r²SCAN run on rubidium lithium neptunium oxide (Rb₂LiNp₃O₁₂) in R3̄m finished: 2p-projected electron count per O site in the occupied bands = 4.4, occupied O 2p band center relative to the valence band maximum = -2.39 eV
r²SCAN+U+rVV10 run on CuSiF₆·4H₂O in P2₁/c finished: 3d-projected electron count per Cu site in the occupied bands = 9.2, occupied Cu 3d band center relative to the valence band maximum = -2.54 eV, 1s-projected electron count per H site in the occupied bands = 0.3, occupied H 1s band center relative to the valence band maximum = -6.85 eV, 3p-projected electron count per Si site in the occupied bands = 0.6, occupied Si 3p band center relative to the valence band maximum = -5.00 eV
r²SCAN+rVV10 run on Ag₂MnSiSe₄ in I4̄2m finished: 4d-projected electron count per Ag site in the occupied bands = 9.8, occupied Ag 4d band center relative to the valence band maximum = -3.36 eV, 3d-projected electron count per Mn site in the occupied bands = 5.3, occupied Mn 3d band center relative to the valence band maximum = -3.07 eV, 3p-projected electron count per Si site in the occupied bands = 2.2, 4p-projected electron count per Se site in the occupied bands = 4.8
r²SCAN run on copper scandium sulfide (CuScS₂) in P3m1 finished: 3d-projected electron count per Cu site in the occupied bands = 9.7, occupied Cu 3d band center relative to the valence band maximum = -2.20 eV, 3d-projected electron count per Sc site in the occupied bands = 1.7, 3p-projected electron count per S site in the occupied bands = 4.9, occupied S 3p band center relative to the valence band maximum = -3.76 eV
r²SCAN+rVV10 run on C14H16Cl2PtS2 in P-1 finished: 3p-projected electron count per Cl site in the occupied bands = 5.5, occupied Cl 3p band center relative to the valence band maximum = -2.18 eV
r²SCAN run on Ba₄SrAg intermetallic in C2/c finished: 5p-projected electron count per Ba site in the occupied bands = 6.0, centroid of the occupied Ba 5p PDOS (EF = 0) = -14.72 eV, 4d-projected electron count per Ag site in the occupied bands = 9.9, centroid of the occupied Ag 4d PDOS (EF = 0) = -4.95 eV
r²SCAN run on Ti₈CoGa₂ intermetallic in Immm finished: 4p-projected electron count per Ga site in the occupied bands = 2.8, centroid of the occupied Ga 4p PDOS (EF = 0) = -2.52 eV
r²SCAN+rVV10 run on NbMoTe4 in C2/m finished: 5p-projected electron count per Te site in the occupied bands = 4.1, centroid of the occupied Te 5p PDOS (EF = 0) = -3.19 eV
r²SCAN+U run on bismuth copper manganese oxide (Bi₂CuMnO₆) in C2/m finished: 3d-projected electron count per Mn site in the occupied bands = 4.8, occupied Mn 3d band center relative to the valence band maximum = -4.22 eV, 2p-projected electron count per O site in the occupied bands = 5.0, occupied O 2p band center relative to the valence band maximum = -3.10 eV
r²SCAN run on Sr₂Pd₉Al₁₆ intermetallic in Immm finished: 4d-projected electron count per Pd site in the occupied bands = 9.3, centroid of the occupied Pd 4d PDOS (EF = 0) = -4.19 eV, 3p-projected electron count per Al site in the occupied bands = 2.2, centroid of the occupied Al 3p PDOS (EF = 0) = -3.59 eV
r²SCAN run on barium indium hafnium oxide (Ba₃InHf₂O₉) in P3̄m1 finished: 5p-projected electron count per Ba site in the occupied bands = 5.9, centroid of the occupied Ba 5p PDOS (EF = 0) = -10.49 eV, 5s-projected electron count per In site in the occupied bands = 0.5, centroid of the occupied In 5s PDOS (EF = 0) = -4.88 eV, 5p-projected electron count per In site in the occupied bands = 0.7, centroid of the occupied In 5p PDOS (EF = 0) = -2.95 eV
r²SCAN+rVV10 run on Y6RhTe2 in P-62m finished: 5p-projected electron count per Te site in the occupied bands = 4.4, centroid of the occupied Te 5p PDOS (EF = 0) = -4.37 eV
r²SCAN run on ruthenium aluminum silicide (Ru₄AlSi₃) in I4/mmm finished: 4d-projected electron count per Ru site in the occupied bands = 7.6, centroid of the occupied Ru 4d PDOS (EF = 0) = -3.03 eV, 3p-projected electron count per Al site in the occupied bands = 2.0, centroid of the occupied Al 3p PDOS (EF = 0) = -4.84 eV, 3p-projected electron count per Si site in the occupied bands = 2.5, centroid of the occupied Si 3p PDOS (EF = 0) = -5.12 eV
r²SCAN run on thallium scandium uranium sulfide (Tl₃Sc₂US₆) in C2/m finished: 6s-projected electron count per Tl site in the occupied bands = 1.9, occupied Tl 6s band center relative to the valence band maximum = -5.77 eV, 6p-projected electron count per Tl site in the occupied bands = 0.9, 3d-projected electron count per Sc site in the occupied bands = 1.6, 6d-projected electron count per U site in the occupied bands = 2.1, 5f-projected electron count per U site in the occupied bands = 3.1
r²SCAN run on LaPdPb in P-62m finished: 6s-projected electron count per Pb site in the occupied bands = 1.5, centroid of the occupied Pb 6s PDOS (EF = 0) = -8.97 eV, 6p-projected electron count per Pb site in the occupied bands = 2.7, centroid of the occupied Pb 6p PDOS (EF = 0) = -2.44 eV
r²SCAN run on Cr6GaAl in Pm-3 finished: 3d-projected electron count per Cr site in the occupied bands = 5.0, centroid of the occupied Cr 3d PDOS (EF = 0) = -2.52 eV, 4s-projected electron count per Ga site in the occupied bands = 1.2, centroid of the occupied Ga 4s PDOS (EF = 0) = -7.59 eV, 4p-projected electron count per Ga site in the occupied bands = 2.7, centroid of the occupied Ga 4p PDOS (EF = 0) = -3.42 eV
r²SCAN run on Cu2MnCr3S8 in Pmna finished: 3d-projected electron count per Cu site in the occupied bands = 9.6, centroid of the occupied Cu 3d PDOS (EF = 0) = -2.31 eV, 3d-projected electron count per Mn site in the occupied bands = 5.3, centroid of the occupied Mn 3d PDOS (EF = 0) = -3.64 eV, 3d-projected electron count per Cr site in the occupied bands = 4.7, centroid of the occupied Cr 3d PDOS (EF = 0) = -2.34 eV
r²SCAN+U run on RbFeSi3O8 in P-1 finished: 2p-projected electron count per O site in the occupied bands = 5.2, occupied O 2p band center relative to the valence band maximum = -2.72 eV
r²SCAN run on yttrium titanium tin oxide (Y₄Ti₃SnO₁₄) in R3̄m finished: 4d-projected electron count per Y site in the occupied bands = 1.1, occupied Y 4d band center relative to the valence band maximum = -2.78 eV, 3d-projected electron count per Ti site in the occupied bands = 1.9, occupied Ti 3d band center relative to the valence band maximum = -3.04 eV, 5s-projected electron count per Sn site in the occupied bands = 0.6, occupied Sn 5s band center relative to the valence band maximum = -6.14 eV
r²SCAN run on RhPdCu₆ intermetallic in P4/mmm finished: 4d-projected electron count per Rh site in the occupied bands = 8.7, centroid of the occupied Rh 4d PDOS (EF = 0) = -2.10 eV, 4d-projected electron count per Pd site in the occupied bands = 9.5, centroid of the occupied Pd 4d PDOS (EF = 0) = -2.97 eV, 3d-projected electron count per Cu site in the occupied bands = 9.8, centroid of the occupied Cu 3d PDOS (EF = 0) = -2.54 eV
r²SCAN run on lanthanum nickel germanide (LaNi₉Ge₄) in I4/mcm finished: 5d-projected electron count per La site in the occupied bands = 2.3, centroid of the occupied La 5d PDOS (EF = 0) = -3.07 eV, 4f-projected electron count per La site in the occupied bands = 0.2, centroid of the occupied La 4f PDOS (EF = 0) = -2.01 eV, 3d-projected electron count per Ni site in the occupied bands = 8.9, centroid of the occupied Ni 3d PDOS (EF = 0) = -2.04 eV
r²SCAN run on TiNbGaAl intermetallic in Pmmm finished: 3d-projected electron count per Ti site in the occupied bands = 2.9, centroid of the occupied Ti 3d PDOS (EF = 0) = -1.65 eV, 4d-projected electron count per Nb site in the occupied bands = 4.5, centroid of the occupied Nb 4d PDOS (EF = 0) = -2.17 eV, 4s-projected electron count per Ga site in the occupied bands = 1.0, centroid of the occupied Ga 4s PDOS (EF = 0) = -7.31 eV
r²SCAN run on zinc indium gallium germanide (ZnIn₃Ga₃Ge₂) in P6̄2m finished: 3d-projected electron count per Zn site in the occupied bands = 9.9, centroid of the occupied Zn 3d PDOS (EF = 0) = -7.81 eV, 5s-projected electron count per In site in the occupied bands = 1.3, centroid of the occupied In 5s PDOS (EF = 0) = -4.37 eV, 5p-projected electron count per In site in the occupied bands = 1.6, centroid of the occupied In 5p PDOS (EF = 0) = -4.37 eV
r²SCAN run on lanthanum scandium silicide (La₂ScSi₂) in Immm finished: 3p-projected electron count per Si site in the occupied bands = 3.0, centroid of the occupied Si 3p PDOS (EF = 0) = -2.16 eV
r²SCAN+U+rVV10 run on potassium copper bromide (K₂CuBr₄) in P4/mmm finished: 3p-projected electron count per K site in the occupied bands = 6.0, occupied K 3p band center relative to the valence band maximum = -12.34 eV, 3d-projected electron count per Cu site in the occupied bands = 9.5, occupied Cu 3d band center relative to the valence band maximum = -3.47 eV, 4p-projected electron count per Br site in the occupied bands = 5.6, occupied Br 4p band center relative to the valence band maximum = -1.72 eV
r²SCAN+rVV10 run on Ba2AgSb2 in C2/m finished: 5p-projected electron count per Ba site in the occupied bands = 6.0, centroid of the occupied Ba 5p PDOS (EF = 0) = -14.15 eV, 4d-projected electron count per Ag site in the occupied bands = 9.9, centroid of the occupied Ag 4d PDOS (EF = 0) = -5.39 eV, 5s-projected electron count per Sb site in the occupied bands = 1.8, centroid of the occupied Sb 5s PDOS (EF = 0) = -9.27 eV
r²SCAN run on Y₄Pd₁₂Ga intermetallic in Im3̄m finished: 4d-projected electron count per Y site in the occupied bands = 1.9, centroid of the occupied Y 4d PDOS (EF = 0) = -3.11 eV, 4d-projected electron count per Pd site in the occupied bands = 9.3, centroid of the occupied Pd 4d PDOS (EF = 0) = -3.20 eV, 4s-projected electron count per Ga site in the occupied bands = 1.1, centroid of the occupied Ga 4s PDOS (EF = 0) = -7.58 eV
r²SCAN+U run on BaW16O42(P2O7)2 in C2/m finished: 5p-projected electron count per Ba site in the occupied bands = 6.0, centroid of the occupied Ba 5p PDOS (EF = 0) = -13.64 eV, 5d-projected electron count per W site in the occupied bands = 3.1, centroid of the occupied W 5d PDOS (EF = 0) = -6.60 eV, 3p-projected electron count per P site in the occupied bands = 0.9, centroid of the occupied P 3p PDOS (EF = 0) = -8.39 eV
r²SCAN run on Ba₂MnPt₃Sn₄ intermetallic in P4̄m2 finished: 5p-projected electron count per Ba site in the occupied bands = 6.0, centroid of the occupied Ba 5p PDOS (EF = 0) = -13.37 eV, 3d-projected electron count per Mn site in the occupied bands = 5.5, centroid of the occupied Mn 3d PDOS (EF = 0) = -3.37 eV, 5d-projected electron count per Pt site in the occupied bands = 9.2, centroid of the occupied Pt 5d PDOS (EF = 0) = -3.22 eV
r²SCAN run on BaMgCu in I4/mmm finished: 5p-projected electron count per Ba site in the occupied bands = 6.0, centroid of the occupied Ba 5p PDOS (EF = 0) = -14.22 eV, 3d-projected electron count per Cu site in the occupied bands = 9.9, centroid of the occupied Cu 3d PDOS (EF = 0) = -2.89 eV
r²SCAN+rVV10 run on thallium tin chloride (TlSnCl₃) in R3̄ finished: 3p-projected electron count per Cl site in the occupied bands = 5.4, occupied Cl 3p band center relative to the valence band maximum = -2.11 eV
r²SCAN run on Ba₂Y₃Si₂O₈F₅ in Pba2 finished: 5p-projected electron count per Ba site in the occupied bands = 5.9, occupied Ba 5p band center relative to the valence band maximum = -10.11 eV, 4d-projected electron count per Y site in the occupied bands = 1.1, occupied Y 4d band center relative to the valence band maximum = -3.25 eV, 3p-projected electron count per Si site in the occupied bands = 0.9, occupied Si 3p band center relative to the valence band maximum = -3.52 eV